Computed values

With DFT (PBEsol), we obtain for La4Mg3Ga in R-3m, no. 166 (+3% strain along [1-100], no Poisson relaxation) a near-Fermi-level density of states (DOS, window half-width ≈ 0.2 eV) of 1.058 states/eV per atom, a strain energy of 6.305 meV atom⁻¹ and an axial stress under uniaxial loading (tensile positive) of 2.202 GPa.
With SG4, we obtain for ordered Ge0.25Si0.75 in R-3, no. 148 (+0.5% axial strain in the [0001] direction) a near-Fermi-level density of states (DOS, window half-width ≈ 0.2 eV) of 0.146 states/eV per atom, a strain energy of 0.186 meV atom⁻¹ and an axial stress under uniaxial loading (tensile positive) of 0.729 GPa.
Calculations on CsLi2BiBr6 in R-3, no. 148 (under biaxial strain of +0.5% in the (10-10) plane) with HSE03 yield a calculated lowest direct bandgap of 4.099 eV.
With HSE12s, we obtain for SnAgGe in F-43m, no. 216 (at the lattice parameters of SnPtGe) (remark: doubtful) an average Fermi velocity of 10.19 10⁵ m/s.